Computed values

In the lab, Sn (I41/amd) shows a bulk modulus of 52 GPa (commercial purity). MACE-MPA-0+D3(BJ) (machine-learned potential) predicts that tetragonal Sn (#139) has a compression modulus of 40 GPa.
PBE+D3(BJ) predicts that Re2S3Se (P3m1) has a formation energy from the elements of -0.31 eV per atom.
DFT-PBEsol predicts that tetragonal Fe3Co2Ni (#123) has a volume per atom of 11.1 Å³ per atom.
DFT-PBE predicts that rhombohedral InGaTe3 (#155) (remark: doubtful) has a density of states within about 0.2 eV of the Fermi energy of 0.097 states/eV per atom.
DFT-r2SCAN predicts that rock-salt VC (#225) (remark: without LO-TO splitting) has a top zone-centre optical mode of 535 cm^-1.
PBE0@PBE gives cubic RbO4Cl (#216) a calculated min. direct gap of 7.798 eV.
MACE-MPA-0 (machine-learned potential) gives tetragonal LiAgClBr (#123) a second-order elastic constant C44 of 10.55 GPa.
DFT (LDA) predicts that ZrSi2O6 (C222) (at 2 GPa) (remark: doubtful) has a harmonic average of the effective mass of holes over crystal directions of 1.820 m_e.